Calculated properties

## amorphous SiO2 with 4.1 Si-CH3 per nm², C atom (in a molecule with no bond to the surface; bonded to H and 2 N) of intact adsorbed imidazole, coverage 0.69 per nm²
r²SCAN ΔSCF on r²SCAN+rVV10 geometries results
remark: its lab check passed, but had no case like this; one small patch, and a learned potential made the glass
core-level C 1s binding energy (from the vacuum level of the adsorbate-free surface, calibrated to one measured line): 290.53 eV

## an O vacancy in amorphous InGaZnO4, 168-atom sample no. 4
HISS + transition-state theory with r²SCAN prefactors results
remark: a learned potential made the glass; not checked against measurements; the highest saddle's energy is only estimated
log10 of the defect's diffusivity in cm²/s (charge +2, at 100 °C): -23.1
log10 of the defect's diffusivity in cm²/s (charge +2, at 200 °C): -18.4
log10 of the defect's diffusivity in cm²/s (charge +2, at 300 °C): -15.5
log10 of the defect's diffusivity in cm²/s (charge +2, at 400 °C): -13.4